With r2SCAN, we obtain for Cr at the Al position in rhombohedral lanthanum aluminium oxide (R-3c) (energetically preferred configuration in each charge state) (remark: rough, as the host's stress is far from linear; not checked against measurements) a ∂(ε(+1/0) − E$_{VBM}$)/∂P of 14 meV/GPa and a pressure coefficient of E$_{C}$ − ε(+1/0) of -20 meV/GPa.

With HSE06, we obtain for Al at the Si position complexed with F at the O position in zircon-type hafnium(IV) silicate (charge -1, spin 1/2, about Cs symmetry, nucleus: F with 1 Al at 1.74 Å and 2 Hf at 2.23 to 2.35 Å, part of the defect, 2.23 Å from the atom with the most spin) (remark: this charge is never the stable one; in a test radical the isotropic part was over 25% off the all-electron value) a ¹⁹F principal hyperfine coupling constant (smallest in magnitude) of 31.4 MHz, an intermediate-magnitude principal value of the ¹⁹F hyperfine tensor of -32.6 MHz, a largest-magnitude principal value of the ¹⁹F hyperfine tensor of -35.5 MHz and a core-polarization contribution to the isotropic ¹⁹F hyperfine constant of -9.87 MHz.

With HSE06, we obtain for Zn at the Si position in 3C-carborundum (F-43m) (total magnetic moment 2 μB for q = 0 and 1 μB for q = -1) (remark: such energies were too low in their lab check) a vertical emission energy for radiative electron capture at charge state 0 of 1.12 eV, a vertical defect-to-conduction-band transition energy, initial charge -1 of 1.73 eV, a vertical transition energy for radiative hole capture, initial charge state -1 of 0.50 eV and a vertical photoionization energy for hole emission from charge state 0 of 1.11 eV.

Calculations on Ag at the B position in monoclinic Al$_{7}$BN$_{8}$ (Cm) (chemically ordered alloy) with DD-RSH-CAM yield a distance between Ag and its nearest neighbor N in the -2 charge state of 2.27 Å, a Δr(Ag) from the lattice site, q = -2 of 0.07 Å, a distance between Ag and its nearest neighbor N in the -4 charge state of 2.28 Å and a Δr(Ag) from the lattice site, q = -4 of 0.03 Å.

Calculations on the etch step (*Si)(*SiH)SiI2 + I(g) → (*Si)SiI3 + *SiH• (I• breaking the Si-Si chain bond; once the site has reacted with 1 HI) on Si(110) with every top Si atom bearing a single H (1.25 nm² surface cell) with rev-vdW-DF2//r2SCAN+rVV10 (remark: not checked against measurements; other bonds change too; without the halogen atom's spin-orbit coupling) yield a reaction energy relative to the separated reactants of -1.75 eV.

Calculations on the reaction Ge-H* + SiCl4 → Ge-Cl* + SiHCl3 (ligand's swap with surface hydrogen) on Ge(100)-(2×1) with H-Ge-Ge-H surface dimers (1.28 nm² surface cell) with r2SCAN+rVV10 yield a zero-point vibrational energy (ZPVE) correction to the barrier height, measured from the adsorbed state of 0.00 eV, a ZPE correction to the transition state energy, referenced to the separated reactants of 0.02 eV, a zero-point correction to E$_{ads}$ before reaction of 0.02 eV and a zero-point energy correction to the reaction energy from the separated reactants to the separated products of 0.02 eV.

With r2SCAN ΔSCF on r2SCAN+rVV10 geometries, we obtain for a Cl atom (bonded to W, and to Ta of the surface; Cl-W 2.51 Å, Cl-surface Ta 2.46 Å; one of 2 alike) of intact adsorbed WCl5 on bare cubic TaN(100), distorted (coverage 0.65 per nm²) (remark: its lab check passed, but had no case like this; the thin slab distorts; the surface is metastable, as it has a lower form; the slab is probably too thin, so it may be 0.4 eV off) an E$_{B}$(Cl 2p3/2) (E$_{F}$ = 0, calibrated to one experimental line) of 199.21 eV.

With HSE06 + a hydrogenic model with r2SCAN's band mass, we obtain for Cu at the Bi position in monoclinic BiSbTe$_{3}$ (P2/m) (chemically ordered alloy) (remark: an unsure finite-size correction; spin-orbit coupling matters here, and is left out; less sure for a partly filled d or f shell; this method missed its lab check) a (0/1−) defect level above the top of the valence band of 0.00 eV, a (0/1−) defect level below the bottom of the conduction band of 0.63 eV, a (1−/2−) defect level above the top of the valence band of 0.00 eV and a (1−/2−) defect level below the bottom of the conduction band of 0.63 eV.

With r2SCAN molecular dynamics, we obtain for the Si primary knock-on atom (PKA) in Si$_{2}$N$_{2}$O (disilicon dinitride oxide) (in sinoite (c < b < a), an atom bonded to 3 N and 1 O in a 200-atom cell at 0 K, recoiling along [-0.32 1 -0.84], 36° off-bond, 1.0 Å from the O atom 3.6 Å ahead, one 61.6 eV recoil event) a time of maximum potential energy of 73.6 fs, a displacement of the primary knock-on atom from its lattice site at maximum potential energy of 4.71 Å, a minimum N–N pair separation r$_{min}$ attained in the simulation box of 1.32 Å, a minimum N–O distance reached in the cell of 2.04 Å, a minimum N–Si distance reached in the cell of 1.24 Å and a minimum O–O pair separation r$_{min}$ attained in the simulation box of 2.25 Å.

With PBEsol, we obtain for an interstitial Co atom in cubic boron nitride (in the energetically most favorable arrangement on its migration route) (remark: a rival form or path lies close; not checked against measurements) a lowest principal value of the force dipole tensor at defect charge q = +1, Fermi level at the top of the valence band (positive when it dilates the crystal) of 26.8 eV, an elastic dipole P$_{mid}$ (intermediate eigenvalue, positive for outward expansion of the crystal), charge +1, E$_{F}$ = VBM of 40.3 eV and a largest principal elastic dipole component, q = +1, Fermi level referenced to and set at the VBM (positive sign for lattice dilation) of 40.3 eV.

Calculations on S on O's site next to Sr on Hf's site in monoclinic HfO2 (P21/c) (charge +2, on the O site with 3 Hf at 2.04 to 2.14 Å, atom: O with 1 S at 1.65 Å, 2 Hf at 2.10 to 2.39 Å and 1 Sr at 2.44 Å, 1.6 Å from the defect) with PBEsol ΔSCF on r2SCAN geometries (remark: such values missed their lab check) yield a ΔE$_{B}$(O 1s) relative to the same site in the perfect lattice of 2.23 eV and an O 1s BE shift referenced to the mean over O sites in the pristine host of 2.00 eV.

With r2SCAN, we obtain for an O atom (bonded to 3 In and 1 Zn; 3.48 Å from the defect) at an O vacancy (charge +2; the missing O was bonded to 1 In and 2 Zn; nearest metals Zn at 2.0 Å, In at 2.0 Å, Zn at 2.1 Å, Ga at 3.5 Å and In at 3.7 Å) in amorphous In-Ga-Zn oxide (In:Ga:Zn = 1:2:1) (remark: such values missed their lab check; a learned potential made the glass; includes a lasting rearrangement of the glass; the sign means little, as η is near 1) a NQCC C_Q for ¹⁷O of -2.79 MHz and an asymmetry parameter of the nuclear quadrupole interaction of 0.92.

With RPBE//r2SCAN+rVV10, we obtain for the reaction S(g) → S(surface) on initially bare ZrN(100), after adsorbing 19.1 S per nm² (0.84 nm² cell) (remark: not checked against measurements; a rebuilt layer, which a real surface needn't reach; the slab may be too thin) an avg. reaction energy, zero to current coverage of -3.27 eV.

Calculations on F on O's site next to Hf on Al's site in α-Al2O3 (R-3c) (charge -1, spin 1/2, about C1 symmetry, nucleus: Al with 5 O at 1.89 to 2.05 Å, 3.05 Å from the atom with the most spin) with PBEsol on HSE06 geometries yield an e²qQ/h of ²⁷Al of -8.55 MHz and a spin-up minus spin-down electron count in the atom's Voronoi cell of 0.007 electrons.

Calculations on diffusion of the pair of substitutional Cu and a vacancy on Si sites along the (103)[010] symmetric tilt grain boundary in C11b WSi2 with r2SCAN (remark: not checked against measurements) yield a migration barrier along [010] of 1.94 eV, a migration barrier along [-301] of 3.14 eV, an excess migration barrier over bulk for the easiest direction of 1.37 eV and a migration barrier in the easiest direction minus the bulk's, plus the segregation energy of -1.09 eV.

Calculations on the reaction Rh(hfac)(CO)2(g) + 5/2 O2(g) → Rh(s) + 5/2 CF2O(g) + 2 CO2(g) + 5/2 CO(g) + HF(g) (hfac: hexafluoroacetylacetonate) with ωB97M(2) with measured sublimation enthalpies (remark: the same calculation in ωB97M-V missed its lab check) yield an enthalpy change of the reaction at 298 K of -9.81 eV.

With HSE06, we obtain for an interstitial Au atom in zinc-blende gallium monoarsenide (total magnetic moment 1 μB for q = 0 and 0 μB for q = -1, metastable configuration at q = -1) (remark: one charge is never the lowest (negative U); such values missed their lab check) an emission FWHM at 0 K for hole capture in charge state -1 of 0.10 eV.

With ωB97X-D3(BJ), we obtain for the gas-phase ligand-exchange reaction TaH(CH$_{3}$)$_{2}$Cl$_{2}$ + SiH$_{4}$ → TaH$_{2}$(CH$_{3}$)Cl$_{2}$ + SiH$_{3}$CH$_{3}$ an entropy of reaction at 298 K and 1 bar of 12.7 J/(mol K) and a ZPE correction to ΔH$_{rxn}$ of 4.8 kJ mol⁻¹.

Calculations on a surface In atom (bonded to 3 As, and to N of the adsorbate; 0.4 Å below the adsorbate-free surface's top heavy atom) beside intact adsorbed SiMe2(NMe2)2 on clean In$_{0.5}$Ga$_{0.5}$As(110) (adsorbed at a surface density of 0.69 × 10¹⁴ per cm²) with HSE06 ΔSCF on r2SCAN+rVV10 geometries (remark: its lab check passed, but had no case like this; the alloy is an ordered stand-in) yield an In 3d5/2 relative binding energy (substrate line set to zero) of 0.15 eV.

Calculations on Se at the O position in α-gallium sesquioxide (R-3c) with HSE06 (remark: an unsure finite-size correction; the host's gap may be too narrow) yield a (6+/5+) defect level above the top of the valence band of 0.99 eV and a (6+/5+) defect level below the bottom of the conduction band of 3.65 eV.

Calculations on the reaction HfH2* + F* + H2(g) → HfH3* + HF(g) at a top Hf atom (originally bonded to 6 F) on HfF$_{4}$(-111) facet (1.78 nm² surface cell) with ωB97M-V//r2SCAN+rVV10 (remark: not checked against measurements) yield an energy change on ligand uptake of 1.99 eV.

Calculations on an O atom (bonded to 3 Ga; 2.72 Å from the defect) at an O vacancy holding two H (charge +2; as one H on metal and a hydroxyl; the missing O was bonded to 3 Ga; nearest metals Ga at 2.0 Å, Ga at 2.1 Å, Ga at 2.3 Å, Ga at 2.8 Å and Ga at 3.1 Å) in amorphous InGaO_x (In/Ga = 1/2) with LAK on r2SCAN geometries (remark: such values missed their lab check; a learned potential made the glass) yield a NQCC C_Q for ¹⁷O of 5.17 MHz.

With ωB97X-D3(BJ), we obtain for the reactant complex of the gas-phase protolysis Hf(N(CH3)2)4 + H2O2 → Hf(N(CH3)2)3(OOH) + HN(CH3)2 (singlet) a H–N separation for the bond created by the reaction of 1.71 Å and a Mayer bond order of the H–N bond formed in the reaction of 0.12.

With r2SCAN, we obtain for Cu at the Al position in cubic AuAl$_{2}$ (gold dialuminide) (Fm-3m) (Δμ$_{i}$ ≤ 0 and vacancy E$_{f}$ ≥ 0 as the only bounds on the rich limits, no limits from other compounds) (remark: not checked against measurements) a dissolution energy of Cu from bulk Cu (Au-rich) of 0.38 eV and a dissolution energy of Cu from bulk Cu (Al-rich) of 1.10 eV.